DFT results

Within rev-vdW-DF2, HCO on the (321) surface of molybdenum precovered with 7.2 chlorine atoms per nm² (1.11 nm² cell) is found to have a net charge of the adsorbed species by Bader analysis of -1.04 e, a work function shift upon adsorption of 0.09 eV and a highest harmonic wavenumber of the adsorbate of 2954 cm^-1. Within rev-vdW-DF2, the cyclo-C(CH)CCCCH(O) adsorption structure on Ir(100) is found to have a net charge of the adsorbed species by Bader analysis of -1.30 e, a work function change upon adsorption at one adsorbate per 1.19 nm² of -0.47 eV and a highest harmonic wavenumber of the adsorbate of 3002 cm^-1.